First-principles data

When ThSc2Co (Pnma) is calculated with r²SCAN+rVV10, the elongation of the Wulff shape is 1.03, the degree of flatness of the equilibrium particle shape is 1.08, the area fraction of the dominant facet family in the Wulff shape is 20 %, the mean surface energy of the equilibrium morphology is 1.503 J/m2, the E_form (5 nm NP) is 0.127 eV per atom and the sphericity of the Wulff shape is 0.97. When Sc2SCl2 (R-3m) is calculated with DFT (r2SCAN), the elongation of the Wulff shape is 1 and the area fraction of the dominant facet family in the Wulff shape is 92 %. When CdZnSe2 (P-4m2) is calculated with r²SCAN+rVV10, the elongation of the Wulff shape is 1, the degree of flatness of the equilibrium particle shape is 1.02, the area fraction of the dominant facet family in the Wulff shape is 67 %, the mean surface energy of the equilibrium morphology is 0.50 J/m2, the E_form (5 nm NP) is -0.659 eV per atom and the sphericity of the Wulff shape is 0.909. When KCr3S5 (C2/m) is calculated with r²SCAN+rVV10, the elongation of the Wulff shape is 1.06, the degree of flatness of the equilibrium particle shape is 1.26, the area fraction of the dominant facet family in the Wulff shape is 30 %, the mean surface energy of the equilibrium morphology is 0.81 J/m2, the E_form (5 nm NP) is -1.069 eV per atom and the sphericity of the Wulff shape is 0.90. We ran DFT (r2SCAN) on Fe2Sn13 (P-1) and found that its elongation of the Wulff shape is 1.08, its degree of flatness of the equilibrium particle shape is 1.142, its area fraction of the dominant facet family in the Wulff shape is 19 %, its mean surface energy of the equilibrium morphology is 0.48 J/m2, its E_form (5 nm NP) is 0.305 eV per atom and its sphericity of the Wulff shape is 0.94. When Fe3Pd8 (C2/m) is calculated with DFT (r2SCAN), the elongation of the Wulff shape is 1, the degree of flatness of the equilibrium particle shape is 1.02, the mean surface energy of the equilibrium morphology is 1.678 J/m2, the E_form (5 nm NP) is 0.041 eV per atom and the sphericity of the Wulff shape is 0.93. We ran DFT (r2SCAN) on FeNi3Be2 (P4/mmm) and found that its elongation of the Wulff shape is 1, its degree of flatness of the equilibrium particle shape is 1, its area fraction of the dominant facet family in the Wulff shape is 53 %, its mean surface energy of the equilibrium morphology is 2.60 J/m2, its E_form (5 nm NP) is -0.135 eV per atom and its sphericity of the Wulff shape is 0.94. When MgMoN2 (P63/mmc) is calculated with r²SCAN+rVV10, the elongation of the Wulff shape is 1, the degree of flatness of the equilibrium particle shape is 1.03, the area fraction of the dominant facet family in the Wulff shape is 36 %, the mean surface energy of the equilibrium morphology is 3.01 J/m2, the E_form (5 nm NP) is -0.904 eV per atom and the sphericity of the Wulff shape is 0.96. We ran DFT (r2SCAN) on V5Ge (Cmmm) and found that its elongation of the Wulff shape is 1.07, its degree of flatness of the equilibrium particle shape is 1.06, its area fraction of the dominant facet family in the Wulff shape is 35 %, its mean surface energy of the equilibrium morphology is 2.46 J/m2, its E_form (5 nm NP) is 0.044 eV per atom and its sphericity of the Wulff shape is 0.94. When cubic Laves phase HfMo2 is calculated with DFT (r2SCAN), the elongation of the Wulff shape is 1, the degree of flatness of the equilibrium particle shape is 1, the mean surface energy of the equilibrium morphology is 2.90 J/m2, the E_form (5 nm NP) is 0.230 eV per atom and the sphericity of the Wulff shape is 0.98. When Gd3BiO3 (C2/m) is calculated with DFT (r2SCAN), the elongation of the Wulff shape is 1.02, the degree of flatness of the equilibrium particle shape is 1.148, the area fraction of the dominant facet family in the Wulff shape is 42 %, the mean surface energy of the equilibrium morphology is 0.77 J/m2, the E_form (5 nm NP) is -2.836 eV per atom and the sphericity of the Wulff shape is 0.90. We ran DFT (r2SCAN) on V4Zn5 (I4/mmm) and found that its elongation of the Wulff shape is 1.08, its degree of flatness of the equilibrium particle shape is 1, its area fraction of the dominant facet family in the Wulff shape is 30 %, its mean surface energy of the equilibrium morphology is 1.798 J/m2, its E_form (5 nm NP) is 0.110 eV per atom and its sphericity of the Wulff shape is 0.95. We ran DFT (r2SCAN) on LaZn3Ga (I4mm) and found that its elongation of the Wulff shape is 1, its degree of flatness of the equilibrium particle shape is 1.05, its area fraction of the dominant facet family in the Wulff shape is 41 %, its mean surface energy of the equilibrium morphology is 1.166 J/m2, its E_form (5 nm NP) is -0.318 eV per atom and its sphericity of the Wulff shape is 0.96. We ran DFT (r2SCAN) on Sc8As4S3 (C2/m) and found that its elongation of the Wulff shape is 1.06, its degree of flatness of the equilibrium particle shape is 1, its mean surface energy of the equilibrium morphology is 0.706 J/m2, its E_form (5 nm NP) is -1.555 eV per atom and its sphericity of the Wulff shape is 0.81. When Mg3Rh4Al (P4/mmm) is calculated with DFT (r2SCAN), the elongation of the Wulff shape is 1, the degree of flatness of the equilibrium particle shape is 1.03, the mean surface energy of the equilibrium morphology is 1.89 J/m2, the E_form (5 nm NP) is -0.461 eV per atom and the sphericity of the Wulff shape is 0.95. We ran r²SCAN+rVV10 on Ba2InO4 (I4/mmm) and found that its elongation of the Wulff shape is 1, its degree of flatness of the equilibrium particle shape is 1.26, its mean surface energy of the equilibrium morphology is 0.862 J/m2 and its E_form (5 nm NP) is -2.234 eV per atom.